First-principles data

According to r²SCAN, MgTaRuRh [F-43m, no. 216] has a permittivity at 633 nm (ε1) of 4.3 and a permittivity at 633 nm (ε2) of 21. At the r²SCAN+rVV10 level, Ir2Te2BrCl [Pmm2, no. 25] shows a permittivity at 633 nm (ε1) of 5.1 and a permittivity at 633 nm (ε2) of 3.6. According to r²SCAN, Ta3Nb2 [I4/mmm, no. 139] has a permittivity at 633 nm (ε1) of -2.9 and a permittivity at 633 nm (ε2) of 9.2. At the r²SCAN level, SrLaZn2 [P4/mmm, no. 123] shows a permittivity at 633 nm (ε1) of -6.9 and a permittivity at 633 nm (ε2) of 16.